Calculated properties

| formula | space group | functional | remark | effective mass of electrons [m₀] |
|---|---|---|---|---|
| Sr3VBiO8 | R3m | hybrid DFT (HSE06) | - | 0.43 |
| tetragonal Mn2GeTe4 | I-42m, tetragonal | TASK | - | 0.46 |
| tetragonal CsRbGeBr2Cl2 | I4mm, tetragonal | DFT (r2SCAN) | - | 0.20 |
| Cd4SiGeO8 | F-43m | DFT (r2SCAN) | - | 0.25 |
| Cs2KRbCa4Sb4 | I4mm | SCAN | doubtful | 0.64 |
| monoclinic LiGaSTe | Cc, monoclinic | DFT-PBEsol | doubtful | 0.27 |
| orthorhombic indium gallium selenide (InGaSe3) | Cmc2_1, orthorhombic | r2SCAN+D3(BJ) | - | 0.15 |
| monoclinic thallium palladium mercury chloride (Tl2PdHgCl6) | C2/m, monoclinic | TASK | doubtful | 1.89 |
| BaAg2SiSe4 | I222 | DFT (r2SCAN) | - | 0.23 |
| Ga2SeTeS | Cc | r2SCAN+D4 | - | 0.19 |
| CsK4F5 | C2/m | r2SCAN+D3(BJ) | - | 0.51 |
| monoclinic K2CdThTe3S | Pm, monoclinic | hybrid DFT (HSE06) | - | 0.55 |
| monoclinic LuGa3SiGe3O14 | C2/m, monoclinic | DFT (r2SCAN) | - | 0.28 |
| monoclinic InGaSTe | Pm, monoclinic | DFT-PBEsol | - | 0.23 |
| monoclinic zirconium tin sulfide (ZrSnS4) | P2/m, monoclinic | DFT (r2SCAN) | doubtful: the gap is so narrow that the bands may be inverted | 0.42 |
| cubic BaSrYAsO6 | F-43m, cubic | r2SCAN+D3(BJ)-ATM | - | 0.51 |
| Cd4S3Te | Pm | DFT (LDA) | doubtful: the gap is so narrow that the bands may be inverted | 0.08 |
| trigonal rubidium potassium zinc phosphide (RbKZn2P2) | P-3m1, trigonal | vdW-DF3-opt2 | - | 0.12 |
| orthorhombic Zn2Hg2SSeTe2 | Cmm2, orthorhombic | DFT (r2SCAN) | doubtful: the gap is so narrow that the bands may be inverted | 0.04 |
| triclinic La4Se5S | P-1, triclinic | hybrid DFT (HSE06) | - | 0.56 |
| monoclinic barium yttrium oxide (Ba2Y2O5) | C2/m, monoclinic | DFT (r2SCAN) | - | 0.71 |
| triclinic Mg3ZnGe4As8 | P1, triclinic | rev-vdW-DF2 | - | 0.05 |
| NaLi2BN2 | I4/mmm | DFT (r2SCAN) | - | 0.51 |
| monoclinic Mg2Sb2S4BrCl | Cm, monoclinic | DFT-PBEsol | - | 0.40 |
| monoclinic BaSr2Tl3S3Cl3 | Cm, monoclinic | r2SCAN+rVV10 | - | 0.35 |
| triclinic SrAg2SiS3Se | P1, triclinic | DFT (LDA) | - | 0.23 |
| trigonal Mg2Hg2S3Se | P3m1, trigonal | DFT-PBEsol | doubtful: the gap is so narrow that the bands may be inverted | 0.07 |
| rhombohedral magnesium cadmium zinc oxide (MgCd2Zn3O6) | R3, rhombohedral | DFT-PBEsol | - | 0.13 |
| monoclinic BaSrC2O6 | Pm, monoclinic | DFT (LDA) | - | 1.30 |
| tetragonal NaSbTe2 | P4mm, tetragonal | BEEF-vdW | doubtful: the gap is so narrow that the bands may be inverted | 0.11 |
| tetragonal lead cadmium sulfide (Pb4CdS5) | I4/m, tetragonal | hybrid DFT (HSE06) | - | 0.22 |
| cubic hafnium zirconium oxide (Hf3ZrO8) | P-43m, cubic | DFT (r2SCAN) | - | 1.05 |